First-principles data

At the HSEsol level, a two-dimensional crystal of Bi₂ScIn₃Sb₂Te₁₂ (-1.5% in-plane biaxial strain) (remark: doubtful) shows a VBM depth below vacuum of 5.45 eV.
At the GGA-PBEsol level, Ga₅PAs₄ in No. 160 (+0.5% (0001) biaxial strain) shows an electron band mass of 0.04 m_0.
At the RPBE level, NbCrSe2 in P-6m2 (+1% biaxial strain in the (10-10) plane) (remark: not the ground state) shows a net magnetization of 1.06 μB/atom.
According to PET-MAD-S 1.6 (machine-learned potential), In₄GaSb₃N₂ in No. 44 has an E_form of -0.02 eV per atom.
According to PBE+D3(BJ), ZrS₂ in No. 164 has a volume of 21.7 Å3/atom.
At the GGA-PBE level, CuCa₂GaSe₄ in No. 121 (remark: without LO-TO splitting) shows a highest Γ-point phonon frequency of 231 cm-1.
At the GGA-PBE level, ZrGeO₄ in No. 65 (in the ZrSiO₄ lattice) shows an electron band mass of 0.43 m_0.
According to PBE+rVV10L, PdSn₄ in No. 68 (remark: doubtful) has a N(E) within ~0.2 eV of EF of 0.420 states/eV per atom.